First-principles data

HISS predicts that a Ga DB (As_2O back-bonded) near Al₂O₃/In₀.₅Ga₀.₅As(001) with cation termination (0.5 Å into the In0.5Ga0.5As from interface 1, the upper cation-terminated (001) face of In0.5Ga0.5As against Al2O3, total charge 0, reaction: Ga-H + H′2 → Ga-H′ + HH′) (remark: one path at one site in one model; not checked against measurements) has an initial-state energy relative to the isolated neutral passivated site and gas-phase H₂ of -0.09 eV, a saddle-point energy measured from the neutral passivated site and a gas-phase H₂ molecule at infinite separation of 1.32 eV and an E_final − [E(isolated neutral passivated site) + E(H₂, gas)] of 0.04 eV.
r²SCAN predicts that a threefold-coordinated C atom with one dangling bond and three Si neighbours, near the interface between Al₂O₃ and 4H-SiC(0001) (0.9 Å into the 4H-SiC from interface 2, the C face, (000-1), of 4H-SiC against Al2O3, total charge 0, reaction: C-H + H′2 → C-H′ + HH′) (remark: one path at one site in one model; the same calculation in HSE06 missed its lab check) has an initial-state energy relative to the isolated neutral passivated site and gas-phase H₂ of 0.57 eV, a saddle-point energy measured from the neutral passivated site and a gas-phase H₂ molecule at infinite separation of 2.07 eV and an E_final − [E(isolated neutral passivated site) + E(H₂, gas)] of 0.56 eV.
r²SCAN predicts that •Si≡(Ge,O,Si) dangling bond near the interface of the HfO₂/SiO₂/Si₀.₅Ge₀.₅(001) stack with the Si₀.₅Ge₀.₅ strained to Si (0.4 Å into the Si0.5Ge0.5 from interface 4, the lower (001) face of Si0.5Ge0.5 against SiO2, total charge 0, reaction: Si-H + H′2 → Si-H′ + HH′) (remark: one path at one site in one model; the same calculation in HSE06 missed its lab check) has an initial-state energy relative to the isolated neutral passivated site and gas-phase H₂ of -0.17 eV and a saddle-point energy measured from the neutral passivated site and a gas-phase H₂ molecule at infinite separation of 2.15 eV.
HISS predicts that a Ga dangling bond (backed by three N) near the interface of Al2SiO5 on GaN(0001) (0.9 Å into the GaN from interface 1, the Ga face, (0001), of GaN against Al2SiO5, total charge 0, reaction: Ga-H + H′2 → Ga-H′ + HH′) (remark: one path at one site in one model; not checked against measurements) has an initial-state energy relative to the isolated neutral passivated site and gas-phase H₂ of 1.04 eV, a saddle-point energy measured from the neutral passivated site and a gas-phase H₂ molecule at infinite separation of 2.09 eV and an E_final − [E(isolated neutral passivated site) + E(H₂, gas)] of 1.29 eV.